* 4H-SiC (P6_3mc), H_i, 4H phase, in the +1 charge state: r2SCAN + T-matrix (remark: not checked against measurements; the defect's scattering is probably a little low; a weak resonance can come from the cell's size; rough, as an atom is too loosely held to be harmonic) frequency of resonant phonon scattering 4.1 THz
* wurtzite ZnO, As_Zn, net charge +3 e: PBEsol (partly with r2SCAN force constants) + T-matrix (remark: not checked against measurements; the defect's scattering is probably a little low; a weak resonance can come from the cell's size) frequency of resonant phonon scattering 5.2 THz